Simulation summary

We ran HSE06 on a V_O complex with 2 N replacing 2 neighboring O, near the a-HfO₂/a-In₂O₃ interface (d_int = 0.6 Å (in a-In₂O₃, from interface #1)) (remark: one site in one model; shallow levels aren't counted; the defect moves or rebonds away from this site; a nearby site is lower; a lower state of another sort isn't counted; includes a wider rearrangement of the stack) and found that its equilibrium charge state for E_F = E_VBM of a-In₂O₃ is 4 e and its q(E_F = E_CBM), a-In₂O₃ is 3 e.